- interstitial O at the coincidence interface of B20 CoSi(001) with O-terminated α-quartz SiO2(0001), 1 solute per 1.54 nm², 8:7 surface unit cell match, twist angle 0°, SiO2 strain 2.9% and 1.8%: r2SCAN (remark: not checked against measurements; an idealized interface, with no sites tried inside the SiO2; the partner has distorted; may not be fully relaxed; the host has moments that may be an artifact; the interface was relaxed in a higher electronic state) minimum segregation energy over all sites, referenced to an interstitial site in bulk CoSi (negative = attractive) -4.14 eV
- interstitial carbon at the coincidence boundary between B20-type CoSi(001) and the Ti-terminated TiN(111) surface, most stable interstitial site, solute density one per 1.15 nm², cells matched 6:15 at the surfaces, in-plane twist 0°, TiN strains 1.5% and -2.4%: r2SCAN (remark: not checked against measurements; an idealized interface, with no sites tried inside the TiN; the host has moments that may be an artifact; the interface was relaxed in a higher electronic state) segregation energy, E_seg, with the solute at an interstitial site in bulk CoSi as reference (negative for attraction) -4.05 eV
- interstitial O at the coincidence interface of B20 CoSi(001) with bcc Ta(110), area per solute 1.15 nm², surface cell ratio 6:15, relative rotation 1°, residual Ta strain 2.7% / -3.2%: r2SCAN (remark: not checked against measurements; an idealized interface, with no sites tried inside the Ta; may not be fully relaxed; the host has moments that may be an artifact; the interface was relaxed in a higher electronic state) minimum segregation energy over all sites, referenced to an interstitial site in bulk CoSi (negative = attractive) -5.10 eV
- interstitial H at the coincidence interface of B20 CoSi(001) with two sheets of graphene, most stable interstitial site, one solute atom per 0.77 nm², matched at 4:15 surface cells, rotated by 15°, graphene strained by 0.8% and -3%: r2SCAN+rVV10 (remark: not checked against measurements; an idealized interface, with no sites tried inside the graphene; may not be fully relaxed; the host has moments that may be an artifact; the interface was relaxed in a higher electronic state) segregation energy, E_seg, with the solute at an interstitial site in bulk CoSi as reference (negative for attraction) -1.08 eV
- interstitial O at the coincidence interface of B20 CoSi(001) with Ru(0001), area per solute 0.96 nm², surface cell ratio 5:15, relative rotation 11.6°, residual Ru strain 2.5% / -1.4%: r2SCAN (remark: not checked against measurements; an idealized interface, with no sites tried inside the Ru; may not be fully relaxed; the host has moments that may be an artifact; the interface was relaxed in a higher electronic state) minimum segregation energy over all sites, referenced to an interstitial site in bulk CoSi (negative = attractive) -1.85 eV
- interstitial F at the coincidence interface of B20 CoSi(001) with Ta-terminated WC-type TaN(0001), 1 solute per 1.54 nm², 8:21 surface unit cell match, twist angle 0°, TaN strain -0.5% and -1.5%: PBEsol (remark: not checked against measurements; an idealized interface, with no sites tried inside the TaN; the interface was relaxed in a higher electronic state) minimum segregation energy over all sites, referenced to an interstitial site in bulk CoSi (negative = attractive) -4.29 eV
- interstitial O at the coincidence interface of B20 CoSi(001) with Ti(0001), one solute atom per 1.15 nm², matched at 6:15 surface cells, rotated by 0°, Ti strained by 3.4% and -0.5%: r2SCAN (remark: not checked against measurements; an idealized interface, with no sites tried inside the Ti; the partner has distorted; may not be fully relaxed; the host has moments that may be an artifact; the interface was relaxed in a higher electronic state) minimum segregation energy over all sites, referenced to an interstitial site in bulk CoSi (negative = attractive) -6.01 eV